Calculated properties

At the r²SCAN level, a Ga atom (neighbours O at 1.81, 1.86, 1.89 and 1.89 Å; nearest metal Zn at 3.06 Å) in amorphous In-Ga-Zn oxide (In:Ga:Zn = 2:1:3) (defect-free, quenched sample 6) (remark: not checked against measurements; a learned potential made the glass) shows an initial-state chemical shift of the Ga 1s binding energy from its mean in the defect-free film of 0.33 eV. According to r²SCAN, a Ga atom (bonded to 4 O; 3.10 Å from the defect) at an O vacancy holding one H (charge -1; as H on metal; the missing O was bonded to 2 In and 1 Ga; nearest metals Ga at 1.7 Å, In at 1.8 Å, In at 2.2 Å, Ga at 3.1 Å and Ga at 3.4 Å) in In-Ga-Zn oxide (amorphous, 3:2:1 metal atomic ratio) (remark: not checked against measurements; a learned potential made the glass; it may ionize in a larger cell; metals trap two of the electrons, and in HSE06 such forms are almost never as stable as charge +1; without the cell's charged background, about 0.2 eV higher per unit of positive charge; with the core hole its sign may differ) has an initial-state chemical shift of the Ga 1s binding energy from its mean in the defect-free film of 0.07 eV and a change in the atom's initial-state Ga 1s binding energy on introducing the defect of 0.05 eV. According to r²SCAN, a Ga atom (neighbours O at 1.82, 1.86 and 1.95 Å; H at 1.59 Å; nearest metal Zn at 2.95 Å; 1.59 Å from the defect) at an O vacancy holding one H (charge -1; as H on metal; the missing O was bonded to 2 Ga and 1 Zn; nearest metals Ga at 1.9 Å, Zn at 2.1 Å, Ga at 2.6 Å, Zn at 3.0 Å and Zn at 3.1 Å) in amorphous Ga-Zn mixed oxide with a molar Ga-to-Zn ratio of 1:1 (remark: not checked against measurements; a learned potential made the glass; metals trap two of the electrons; without the cell's charged background, about 0.2 eV higher per unit of positive charge; with the core hole its sign may differ) has an initial-state chemical shift of the Ga 1s binding energy from its mean in the defect-free film of 0.07 eV and a change in the atom's initial-state Ga 1s binding energy on introducing the defect of -0.07 eV. According to r²SCAN, a Ga atom (bonded to 5 O; 3.64 Å from the defect) at interstitial H (charge +1; as a hydroxyl; nearest metals Ga at 2.4 Å, Zn at 2.5 Å, In at 2.9 Å, Zn at 3.0 Å and Ga at 3.3 Å) in amorphous InGaZnO₄ cooled from the melt at 3 K/ps (remark: not checked against measurements; a learned potential made the glass; without the cell's charged background, about 0.2 eV higher per unit of positive charge; with the core hole its sign may differ) has an initial-state chemical shift of the Ga 1s binding energy from its mean in the defect-free film of -0.14 eV and a change in the atom's initial-state Ga 1s binding energy on introducing the defect of 0.01 eV. According to r²SCAN, a Ga atom (bonded to 5 O; 3.36 Å from the defect) at interstitial H (charge -1; as H on metal; nearest metals Ga at 1.8 Å, In at 2.1 Å, In at 2.3 Å, In at 3.0 Å and Ga at 3.3 Å) in amorphous In-Ga mixed oxide with a molar In-to-Ga ratio of 1:1 (remark: not checked against measurements; a learned potential made the glass; usually not the lowest form at this charge; without the cell's charged background, about 0.2 eV higher per unit of positive charge; with the core hole its sign may differ) has an initial-state chemical shift of the Ga 1s binding energy from its mean in the defect-free film of 0.12 eV and a change in the atom's initial-state Ga 1s binding energy on introducing the defect of -0.02 eV. According to r²SCAN, a Ga atom (bonded to 4 O; to 6 O without the defect; 2.61 Å from the defect) at an O vacancy (charge +2; the missing O was bonded to 3 Ga; nearest metals Ga at 2.2 Å, Ga at 2.5 Å, Ga at 2.6 Å, Ga at 2.8 Å and Ga at 3.1 Å) in amorphous In-Ga mixed oxide with a molar In-to-Ga ratio of 2:1 (remark: not checked against measurements; a learned potential made the glass; the structure isn't a minimum in HSE06; without the cell's charged background, about 0.2 eV higher per unit of positive charge; with the core hole its sign may differ) has an initial-state chemical shift of the Ga 1s binding energy from its mean in the defect-free film of 0.03 eV and a change in the atom's initial-state Ga 1s binding energy on introducing the defect of 0.33 eV. At the r²SCAN level, a Ga atom (bonded to 5 O; 3.77 Å from the defect) at an O vacancy with one H 3.6 Å away (charge -1; as H on metal; the missing O was bonded to 1 In and 2 Ga; the metals nearest to the vacant site are In at 1.5 Å, Ga at 1.7 Å, In at 2.5 Å, Ga at 3.0 Å and Ga at 3.3 Å) in amorphous In-Ga oxide (In:Ga = 1:2) (remark: not checked against measurements; a learned potential made the glass; metals trap two of the electrons, and in HSE06 such forms are almost never as stable as charge +1; without the cell's charged background, about 0.2 eV higher per unit of positive charge; with the core hole its sign may differ) shows an initial-state chemical shift of the Ga 1s binding energy from its mean in the defect-free film of -0.21 eV and a change in the atom's initial-state Ga 1s binding energy on introducing the defect of 0.23 eV. At the r²SCAN level, a Ga atom (bonded to 4 O; 3.34 Å from the defect) (the higher in shift of 2 such) at an O vacancy (charge 0; the missing O was bonded to 3 Ga; nearest metals Ga at 1.4 Å, Ga at 1.5 Å, Ga at 2.3 Å, Ga at 3.3 Å and Ga at 3.3 Å) in amorphous Ga₂O₃ (remark: not checked against measurements; a learned potential made the glass; with the core hole its sign may differ) shows an initial-state chemical shift of the Ga 1s binding energy from its mean in the defect-free film of 0.50 eV and a change in the atom's initial-state Ga 1s binding energy on introducing the defect of 0.07 eV. At the r²SCAN level, a Ga atom (bonded to 4 O; 3.64 Å from the defect) at an O vacancy holding one H (charge -1; as H on metal; the missing O was bonded to 1 In and 2 Ga; nearest metals Ga at 1.3 Å, Ga at 2.0 Å, In at 2.2 Å, Ga at 3.5 Å and Ga at 3.6 Å) in amorphous In-Ga oxide (In:Ga = 1:5) (remark: not checked against measurements; a learned potential made the glass; metals trap two of the electrons, and in HSE06 such forms are almost never as stable as charge +1; without the cell's charged background, about 0.2 eV higher per unit of positive charge; with the core hole its sign may differ) shows an initial-state chemical shift of the Ga 1s binding energy from its mean in the defect-free film of -0.05 eV and a change in the atom's initial-state Ga 1s binding energy on introducing the defect of -0.07 eV. According to r²SCAN, a Ga atom (bonded to 4 O; 3.88 Å from the defect) at interstitial H (charge -1; as a hydroxyl; nearest metals Ga at 2.3 Å, Ga at 2.5 Å, Ga at 2.5 Å, Zn at 3.0 Å and Zn at 3.5 Å) in amorphous Ga-Zn mixed oxide with a molar Ga-to-Zn ratio of 1:2 (remark: not checked against measurements; a learned potential made the glass; metals trap two of the electrons, and in HSE06 such forms are almost never as stable as charge +1; without the cell's charged background, about 0.2 eV higher per unit of positive charge; with the core hole its sign may differ) has an initial-state chemical shift of the Ga 1s binding energy from its mean in the defect-free film of 0.34 eV and a change in the atom's initial-state Ga 1s binding energy on introducing the defect of 0.25 eV. At the r²SCAN level, a Ga atom (neighbours O at 1.86, 1.98, 1.98, 1.98 and 2.03 Å; nearest metal In at 2.83 Å) in amorphous In-Ga mixed oxide with a molar In-to-Ga ratio of 3:1 (quenched sample no. 7, free of defects) (remark: not checked against measurements; a learned potential made the glass) shows an initial-state chemical shift of the Ga 1s binding energy from its mean in the defect-free film of 0.26 eV. At the r²SCAN level, a Ga atom (bonded to 5 O; 3.25 Å from the defect) at interstitial H (charge -1; as H on metal; nearest metals In at 1.9 Å, In at 2.0 Å, Ga at 3.0 Å, Ga at 3.2 Å and In at 3.4 Å) in In-Ga-Zn oxide (amorphous, 2:3:1 metal atomic ratio) (remark: not checked against measurements; a learned potential made the glass; the structure isn't a minimum in HSE06; usually not the lowest form at this charge; without the cell's charged background, about 0.2 eV higher per unit of positive charge; with the core hole its sign may differ) shows an initial-state chemical shift of the Ga 1s binding energy from its mean in the defect-free film of -0.30 eV and a change in the atom's initial-state Ga 1s binding energy on introducing the defect of -0.32 eV. At the r²SCAN level, a Ga atom (bonded to 4 O; 2.39 Å from the defect) at an O vacancy holding two H (charge +2; as one H on metal and a hydroxyl; the missing O was bonded to 4 Zn; nearest metals Zn at 1.8 Å, Zn at 2.1 Å, Zn at 2.7 Å, Zn at 2.9 Å and Ga at 3.5 Å) in In-Ga-Zn oxide (amorphous, 1:3:6 metal atomic ratio) (remark: not checked against measurements; a learned potential made the glass; without the cell's charged background, about 0.2 eV higher per unit of positive charge; with the core hole its sign may differ) shows an initial-state chemical shift of the Ga 1s binding energy from its mean in the defect-free film of 0.71 eV and a change in the atom's initial-state Ga 1s binding energy on introducing the defect of 0.93 eV. According to r²SCAN, a Ga atom (bonded to 4 O; 3.79 Å from the defect) at an O vacancy with one H 2.4 Å away (charge -1; as H on metal; the missing O was bonded to 3 Ga; the metals nearest to the vacant site are Ga at 1.4 Å, Zn at 2.0 Å, Ga at 2.3 Å, Zn at 3.0 Å and Ga at 3.2 Å) in In-Ga-Zn oxide (amorphous, 1:2:1 metal atomic ratio) (remark: not checked against measurements; a learned potential made the glass; metals trap two of the electrons, and in HSE06 such forms are almost never as stable as charge +1; without the cell's charged background, about 0.2 eV higher per unit of positive charge; with the core hole its sign may differ) has an initial-state chemical shift of the Ga 1s binding energy from its mean in the defect-free film of -0.04 eV and a change in the atom's initial-state Ga 1s binding energy on introducing the defect of 0.11 eV. At the r²SCAN level, a Ga atom (neighbours O at 1.80, 1.83, 1.86 and 1.87 Å; nearest metal Zn at 3.13 Å; 2.27 Å from the defect) at interstitial H (charge +1; as a hydroxyl; nearest metals Ga at 2.3 Å, In at 2.6 Å, In at 2.8 Å, Ga at 3.1 Å and In at 3.2 Å) in In-Ga-Zn oxide (amorphous, 2:1:1 metal atomic ratio) (remark: not checked against measurements; a learned potential made the glass; includes a lasting rearrangement of the glass; without the cell's charged background, about 0.2 eV higher per unit of positive charge; with the core hole its sign may differ) shows an initial-state chemical shift of the Ga 1s binding energy from its mean in the defect-free film of -0.10 eV and a change in the atom's initial-state Ga 1s binding energy on introducing the defect of 0.36 eV. At the r²SCAN level, a Ga atom (bonded to 4 O; 3.34 Å from the defect) at an O vacancy holding two H (charge 0; as two H on metals; the missing O was bonded to 2 Ga and 2 Zn; nearest metals Zn at 1.7 Å, Ga at 2.0 Å, Ga at 2.2 Å, Zn at 2.4 Å and Zn at 3.5 Å) in amorphous Ga-Zn mixed oxide with a molar Ga-to-Zn ratio of 2:1 (remark: not checked against measurements; a learned potential made the glass; with the core hole its sign may differ) shows an initial-state chemical shift of the Ga 1s binding energy from its mean in the defect-free film of 0.80 eV and a change in the atom's initial-state Ga 1s binding energy on introducing the defect of 0.03 eV. According to r²SCAN, a Ga atom (with a share of the trapped electrons; neighbours O at 1.89, 1.90 and 1.93 Å; nearest metal Ga at 2.63 Å; 1.65 Å from the defect) at an O vacancy (charge 0; the missing O was bonded to 3 Ga; nearest metals Ga at 1.6 Å, Ga at 1.7 Å, Ga at 2.3 Å, Ga at 3.2 Å and Ga at 3.3 Å) in amorphous Ga-Zn oxide (Ga:Zn = 5:1) (remark: not checked against measurements; a learned potential made the glass; includes a lasting rearrangement of the glass; with the core hole its sign may differ) has an initial-state chemical shift of the Ga 1s binding energy from its mean in the defect-free film of 0.18 eV and a change in the atom's initial-state Ga 1s binding energy on introducing the defect of -0.02 eV. According to r²SCAN, a Ga atom (bonded to 4 O; to 5 O without the defect; 2.23 Å from the defect) at interstitial H (charge -1; as a hydroxyl; nearest metals Ga at 2.2 Å, Ga at 2.7 Å, Ga at 2.7 Å, Ga at 2.8 Å and In at 3.0 Å) in amorphous In-Ga-Zn oxide (In:Ga:Zn = 1:4:1) (remark: not checked against measurements; a learned potential made the glass; metals trap two of the electrons, and in HSE06 such forms are almost never as stable as charge +1; includes a lasting rearrangement of the glass; without the cell's charged background, about 0.2 eV higher per unit of positive charge; with the core hole its sign may differ) has an initial-state chemical shift of the Ga 1s binding energy from its mean in the defect-free film of -0.04 eV and a change in the atom's initial-state Ga 1s binding energy on introducing the defect of -0.08 eV. According to r²SCAN, a Ga atom (with a share of the trapped electrons; neighbours O at 1.89, 1.89 and 1.94 Å; nearest metal In at 2.81 Å; 1.58 Å from the defect) at an O vacancy with one H 2.5 Å away (charge -1; as H on metal; the missing O was bonded to 3 In and 1 Ga; the metals nearest to the vacant site are Ga at 1.6 Å, In at 2.1 Å, In at 2.2 Å, In at 2.4 Å and In at 3.6 Å) in amorphous In-Ga-Zn oxide (In:Ga:Zn = 10:1:1) (remark: not checked against measurements; a learned potential made the glass; the structure isn't a minimum in HSE06; metals trap two of the electrons, and in HSE06 such forms are almost never as stable as charge +1; without the cell's charged background, about 0.2 eV higher per unit of positive charge; with the core hole its sign may differ) has an initial-state chemical shift of the Ga 1s binding energy from its mean in the defect-free film of 0.18 eV and a change in the atom's initial-state Ga 1s binding energy on introducing the defect of 0.15 eV. At the r²SCAN level, a Ga atom (bonded to 4 O; 3.20 Å from the defect) at interstitial H (charge -1; as H on metal; nearest metals In at 1.9 Å, In at 1.9 Å, Ga at 3.2 Å, Ga at 3.3 Å and Ga at 3.3 Å) in In-Ga-Zn oxide (amorphous, 3:1:1 metal atomic ratio) (remark: not checked against measurements; a learned potential made the glass; usually not the lowest form at this charge; without the cell's charged background, about 0.2 eV higher per unit of positive charge; with the core hole its sign may differ) shows an initial-state chemical shift of the Ga 1s binding energy from its mean in the defect-free film of -0.06 eV and a change in the atom's initial-state Ga 1s binding energy on introducing the defect of -0.03 eV. According to r²SCAN, a Ga atom (bonded to 4 O; to 5 O without the defect; 1.84 Å from the defect) at an O vacancy (charge 0; the missing O was bonded to 3 In and 1 Ga; nearest metals In at 1.5 Å, Ga at 1.8 Å, In at 2.3 Å, In at 2.4 Å and Zn at 3.0 Å) in In-Ga-Zn oxide (amorphous, 3:1:2 metal atomic ratio) (remark: not checked against measurements; a learned potential made the glass; it may ionize in a larger cell; with the core hole its sign may differ) has an initial-state chemical shift of the Ga 1s binding energy from its mean in the defect-free film of 0.30 eV and a change in the atom's initial-state Ga 1s binding energy on introducing the defect of 0.34 eV. At the r²SCAN level, a Ga atom (neighbours O at 1.82, 1.85, 1.88 and 1.90 Å; nearest metal Zn at 2.90 Å; 2.59 Å from the defect) at interstitial H (charge +1; as a hydroxyl; nearest metals Ga at 2.6 Å, In at 2.6 Å, In at 2.8 Å, In at 3.0 Å and In at 3.3 Å) in amorphous In-Ga-Zn oxide (In:Ga:Zn = 4:1:1) (remark: not checked against measurements; a learned potential made the glass; the structure isn't a minimum in HSE06; includes a lasting rearrangement of the glass; without the cell's charged background, about 0.2 eV higher per unit of positive charge; with the core hole its sign may differ) shows an initial-state chemical shift of the Ga 1s binding energy from its mean in the defect-free film of 0.36 eV and a change in the atom's initial-state Ga 1s binding energy on introducing the defect of 0.31 eV. According to r²SCAN, a Ga atom (bonded to 4 O; 2.75 Å from the defect) at interstitial H (charge -1; as H on metal; nearest metals In at 1.8 Å, In at 2.3 Å, Ga at 2.4 Å, Ga at 2.7 Å and Ga at 3.1 Å) in In-Ga-Zn oxide (amorphous, 1:3:2 metal atomic ratio) (remark: not checked against measurements; a learned potential made the glass; usually not the lowest form at this charge; includes a lasting rearrangement of the glass; without the cell's charged background, about 0.2 eV higher per unit of positive charge; with the core hole its sign may differ) has an initial-state chemical shift of the Ga 1s binding energy from its mean in the defect-free film of 0.15 eV and a change in the atom's initial-state Ga 1s binding energy on introducing the defect of 0.02 eV. According to r²SCAN, a Ga atom (bonded to 4 O; 3.02 Å from the defect) at interstitial H (charge -1; as a hydroxyl; nearest metals Zn at 2.5 Å, Zn at 2.5 Å, Zn at 2.8 Å, Zn at 2.9 Å and Ga at 3.0 Å) in amorphous Ga-Zn oxide (Ga:Zn = 1:5) (remark: not checked against measurements; a learned potential made the glass; metals trap two of the electrons, and in HSE06 such forms are almost never as stable as charge +1; includes a lasting rearrangement of the glass; without the cell's charged background, about 0.2 eV higher per unit of positive charge; with the core hole its sign may differ) has an initial-state chemical shift of the Ga 1s binding energy from its mean in the defect-free film of 0.12 eV and a change in the atom's initial-state Ga 1s binding energy on introducing the defect of 0.20 eV.